Calculated properties

orthorhombic VMoCo2Si2 (Pmn2_1), (100)-oriented surface, 5.3 Å film by PBEsol -> mean distance to the nearest neighbour 2.296 Å, distance between the film's outermost nuclei 4.109 Å, shortest distance between two atoms 2.182 Å
CsCl-type LiAg, (110)-oriented surface, 6.7 Å film by r²SCAN -> mean distance to the nearest neighbour 2.656 Å, distance between the film's outermost nuclei 4.753 Å, shortest distance between two atoms 2.579 Å
trigonal Cd2SSe (P3m1), (11-20)-oriented surface, 8.4 Å film by r²SCAN -> mean distance to the nearest neighbour 2.527 Å, distance between the film's outermost nuclei 6.990 Å, shortest distance between two atoms 2.465 Å
ZnO, thin (10-10)-oriented layer, about 11 Å thick, with Mg for the outermost Zn by PBE -> mean distance to the nearest neighbour 1.949 Å, height between the outermost atoms 9.401 Å, distance from a replaced site to the nearest atom of the rest of the film 1.895 Å
tetragonal HfTiN2 (P4/mmm), (110)-oriented surface, 8.8 Å film by PBE -> mean distance to the nearest neighbour 2.118 Å, distance between the film's outermost nuclei 6.748 Å, shortest distance between two atoms 2.014 Å
monoclinic ZrO2 (P21/c), (010) surface, 5.2 Å film by PBEsol -> mean distance to the nearest neighbour 1.965 Å, distance between the film's outermost nuclei 4.134 Å, shortest distance between two atoms 1.915 Å
orthorhombic LaMnSi2 (Cmcm), (001)-oriented surface, 6.0 Å film by PBEsol -> mean distance to the nearest neighbour 2.525 Å, distance between the film's outermost nuclei 4.212 Å, shortest distance between two atoms 2.305 Å
half-Heusler MgAgSb, (110)-oriented surface, 11.4 Å film by PBEsol -> mean distance to the nearest neighbour 2.752 Å, distance between the film's outermost nuclei 9.462 Å, shortest distance between two atoms 2.649 Å